Compound, Symmetry, Method, Remark, Result
KSrPuO₄, Cm, DFT-r2SCAN, -, calculated direct gap Eg^dir 1.12 eV; calculated SOC-corrected band gap 0.74 eV
TlCuMnS₃, P2₁/m, DFT-r2SCAN, -, average Bader volume of Tl 29.0 Å3; average Bader volume of Cu 11.5 Å3; average Bader volume of Mn 9.6 Å3; average Bader volume of S 24.0 Å3
AuNb₂Te₄, C2/m, r2SCAN+rVV10, -, "ε″ (interband, 3 eV) 15; ε″ (interband, 5 eV) 11"
dilithium peroxide (Li₂O₂), C2/m, DFT-r2SCAN, -, electron effective mass at 29° from the normal to the ab plane 0.44 m_0; electron effective mass along the b axis 3.8 m_0; me* (29° from [100]) 4.2 m_0
Ca₂MgAg, P4/mmm, DFT-r2SCAN, -, DOS at the Fermi level 0.80 per eV per atom
Hf2Fe2RhIrAl2, P-4m2, DFT-r2SCAN, -, spin-orbit-corrected cohesive energy E_coh 5.70 eV/atom
CrNi₅Cu₂, I4/mmm, DFT-r2SCAN, -, second-order elastic constant C11 266 GPa; second-order elastic constant C12 160 GPa; second-order elastic constant C13 158 GPa; second-order elastic constant C33 262 GPa; second-order elastic constant C44 133 GPa; second-order elastic constant C66 127 GPa
RaYbSi4N7, P63mc, DFT-r2SCAN, -, mh (∥ ab) 11 m_0; hole effective mass along the c axis 0.92 m_0
CrRh3Ir2, P21/m, r2SCAN + SOC, -, magnetic anisotropy energy density 1.74 MJ/m³; magnetic anisotropy ΔE 0.90 meV per magnetic atom; spin contribution to the magnetization 0.13 T
Ba3CoN2F, P4/mmm, DFT-r2SCAN, -, calculated band gap 0.00 eV
C₇H₈BrNO₂S, P2₁/c, DFT-HSE06, -, calculated direct gap Eg^dir 4.82 eV; calculated SOC-corrected band gap 4.80 eV
NiRh₄Pt₅, Pmmm, DFT-r2SCAN, -, minimum Pt–Pt interatomic distance 2.62 Å; minimum Ni–Rh interatomic distance 2.67 Å; minimum Rh–Pt interatomic distance 2.72 Å
ZrNbPd14, P4/mmm, DFT-r2SCAN, -, ΔEf -0.36 eV/atom
Na₂SrSn₄, C2/c, DFT-HSE06, -, calculated band gap 0.00 eV
Ca2Ge2Bi, P4/mbm, r2SCAN+rVV10, -, DOS at the Fermi level 0.20 per eV per atom
Ag(C₈H₆ON₄S)(PF₆), Cm, DFT-HSE06, -, calculated band gap 2.68 eV
VNi14In, P4/mmm, DFT-r2SCAN, -, minimum Ni–Ni interatomic distance 2.42 Å; minimum Ni–In interatomic distance 2.52 Å; minimum V–Ni interatomic distance 2.52 Å
Mn2WSi, P4/mmm, DFT-r2SCAN, -, ΔEf -0.07 eV/atom
Li₃Nd₂PmSe₆, C2/m, DFT-HSE06, 4f levels left out, calculated band gap 2.13 eV
C14H28N2O6, P-1, r2SCAN+rVV10, -, average C Bader charge 0.47 e; average H Bader charge 0.11 e; average O Bader charge -1.23 e; average N Bader charge -1.17 e
Au₃In₂Sn, Immm, DFT-r2SCAN, -, electric field gradient (EFG) Vzz at indium nuclei 1.18 ×10²¹ V/m²; EFG asymmetry parameter η at the In site 0.89; abs(CQ) for In 22.0 MHz; position of the highest-frequency peak in the indium NQR spectrum 3.41 MHz; electric field gradient (EFG) Vzz at tin nuclei -2.89 ×10²¹ V/m²; EFG asymmetry parameter η at the Sn site 0.91
La₂CoPt₃Si₄, P4̄m2, DFT-r2SCAN, -, number of 5d electrons per platinum atom in filled states 8.9; barycentre of the filled part of the Pt 5d band referenced to the Fermi energy -4.39 eV; number of 3p electrons per silicon atom in filled states 2.9; barycentre of the filled part of the Si 3p band referenced to the Fermi energy -3.77 eV
RbLaZnSe₃, Cmcm, r2SCAN+rVV10, -, electron density-of-states effective mass 0.36 m_0; Nc at 300 K 5.5e+18 per cm³; energy of the next conduction band above the lowest one 0.48 eV; mh* 1.1 m_0; valence-band density-of-states effective mass 2.6 m_0; Nv at 300 K 1.1e+20 per cm³
cadmium(II) selenide (CdSe), Pm3̄n, r2SCAN+rVV10, -, average Cd Bader charge 0.83 e; average Se Bader charge -0.83 e
Y₂ZrIr₂In₃, Amm2, DFT-r2SCAN, -, minimum Zr–Ir interatomic distance 2.74 Å; minimum Ir–In interatomic distance 2.91 Å; minimum Y–Ir interatomic distance 2.94 Å
Hf₂RuRh, Pmma, DFT-r2SCAN, -, "unscreened plasma frequency 5.05 eV; vF,rms 4.87 ×10⁵ m/s; ρλ 10.3 ×10⁻¹⁶ Ω m²; minimum plasma frequency 4.74 eV; ħω_p (max) 5.37 eV; ρλ product along the best axis 9.14 ×10⁻¹⁶ Ω m²"
NaPb₂IO₆, Fm3̄m, DFT-r2SCAN, -, density ρ 8.06 g cm⁻³
Pt₂Cu, Pnma, DFT-r2SCAN, -, density of states at the Fermi energy including spin-orbit interaction 0.82 per eV per atom; spin-orbit-corrected cohesive energy E_coh 4.85 eV/atom
Ba₂AgF₈, Immm, r2SCAN + SOC, -, magnetic anisotropy energy density 0.020 MJ/m³; magnetic anisotropy ΔE 0.011 meV per magnetic atom
SrPd₂In₂, P4/nmm, DFT-r2SCAN, -, "ε″ (interband, 0.5 eV) 84; ε″ (interband, 0.75 eV) 56; ε″ (interband, 1 eV) 34; ε″ (interband, 1.25 eV) 24; ε″ (interband, 1.5 eV) 17; ε″ (interband, 2 eV) 9.0"
BaLaNiTe3, Cmcm, r2SCAN+rVV10 shifted to the HSE06 gap, -, calculated absorption threshold measured from the band-gap energy 0.31 eV; photon energy at which the direct absorption coefficient reaches 10 μm⁻¹ 1.51 eV; absorption coefficient at 589 nm from direct transitions 2.7 per μm; maximum theoretical PV efficiency for a 0.5-micrometer-thick absorber (direct absorption only) 22.2 %
MnIn2TiO6, R3, r2SCAN+U, -, ΔEf -2.33 eV/atom